CuPt5Y6 (Immm, no. 71); DFT-r2SCAN; reflectance dip wavelength 410 nm; reflectivity at the dip wavelength 27 %
ZnMg2Sr3 (P4/mmm, no. 123); DFT-r2SCAN; reflectance dip wavelength 670 nm; reflectivity at the dip wavelength 55 %
Pd3SrTe (I4mm, no. 107); DFT-r2SCAN; reflectance dip wavelength 690 nm; reflectivity at the dip wavelength 44 %
AlMg3 (Pm-3m, no. 221); DFT-r2SCAN; reflectance dip wavelength 660 nm; reflectivity at the dip wavelength 82 %
Eu2AgSi3 (Fddd); DFT-r2SCAN; reflectance dip wavelength 720 nm; reflectivity at the dip wavelength 36 %
Zn2AcCa (Fm-3m, no. 225); DFT-r2SCAN; reflectance dip wavelength 670 nm; reflectivity at the dip wavelength 57 %
AuScGe (P-6m2, no. 187); DFT-r2SCAN; reflectance dip wavelength 490 nm; reflectivity at the dip wavelength 49 %
NaCuTiSeS2 (Cmcm); DFT-r2SCAN; reflectance dip wavelength 440 nm; reflectivity at the dip wavelength 20 %
Sr2Pt4InAl3 (P-4m2); DFT-r2SCAN; reflectance dip wavelength 400 nm; reflectivity at the dip wavelength 37 %
Ag3Pd2Mg4 (P-3m1, no. 164); DFT-r2SCAN; reflectance dip wavelength 450 nm; reflectivity at the dip wavelength 43 %
Ni2Mg3Tb2 (Cmmm, no. 65); DFT-r2SCAN; reflectance dip wavelength 390 nm; reflectivity at the dip wavelength 56 %
SrAu2Ge2 (P4/nmm); DFT-r2SCAN; reflectance dip wavelength 400 nm; reflectivity at the dip wavelength 42 %
AgBa2Te4 (P-4m2, no. 115); r2SCAN+rVV10; reflectance dip wavelength 540 nm; reflectivity at the dip wavelength 11 %
Cu4MgCa (F-43m, no. 216); DFT-r2SCAN; reflectance dip wavelength 420 nm; reflectivity at the dip wavelength 41 %
PdSrP (P213, no. 198); DFT-r2SCAN; reflectance dip wavelength 480 nm; reflectivity at the dip wavelength 33 %
Nb2SeS3 (R-3m, no. 166); r2SCAN+rVV10; reflectance dip wavelength 440 nm; reflectivity at the dip wavelength 19 %
Y6SiSe2S3 (C2/m, no. 12); DFT-r2SCAN; reflectance dip wavelength 620 nm; reflectivity at the dip wavelength 16 %
Ga3Ir2NiZr3 (P-62m, no. 189); DFT-r2SCAN; reflectance dip wavelength 560 nm; reflectivity at the dip wavelength 48 %
ZrCo2Ga3 (P6/mmm); DFT-r2SCAN; reflectance dip wavelength 420 nm; reflectivity at the dip wavelength 40 %
IrTeSe (P3m1, no. 156); r2SCAN+rVV10; reflectance dip wavelength 600 nm; reflectivity at the dip wavelength 34 %
FeHo6Sb2 (P-62m, no. 189); r2SCAN+rVV10; reflectance dip wavelength 460 nm; reflectivity at the dip wavelength 36 %
Sr2CuAu (P21/m); DFT-r2SCAN; reflectance dip wavelength 650 nm; reflectivity at the dip wavelength 51 %
Y4PS3 (Pm-3m, no. 221); DFT-r2SCAN; reflectance dip wavelength 480 nm; reflectivity at the dip wavelength 8 %
Sn4AuPd2 (R-3m, no. 166); DFT-r2SCAN; reflectance dip wavelength 650 nm; reflectivity at the dip wavelength 60 %
La2NCl (R-3m, no. 166); DFT-r2SCAN; reflectance dip wavelength 430 nm; reflectivity at the dip wavelength 9 %
InPd3Sr2 (P63/mmc, no. 194); DFT-r2SCAN; reflectance dip wavelength 530 nm; reflectivity at the dip wavelength 47 %
Cu2Y3B2N3 (I4/mmm, no. 139); DFT-r2SCAN; reflectance dip wavelength 500 nm; reflectivity at the dip wavelength 19 %
SrMg2Pt (Cmcm); DFT-r2SCAN; reflectance dip wavelength 420 nm; reflectivity at the dip wavelength 43 %
Ta2AcRb2O7 (I4/mmm, no. 139); DFT-r2SCAN; reflectance dip wavelength 630 nm; reflectivity at the dip wavelength 5 %
AgPd9Ta2 (P4/mmm, no. 123); DFT-r2SCAN; reflectance dip wavelength 420 nm; reflectivity at the dip wavelength 58 %
Pt3Ca5 (P63/mcm, no. 193); DFT-r2SCAN; reflectance dip wavelength 410 nm; reflectivity at the dip wavelength 32 %
Ni5MnSi (P4/mmm, no. 123); DFT-r2SCAN; reflectance dip wavelength 670 nm; reflectivity at the dip wavelength 57 %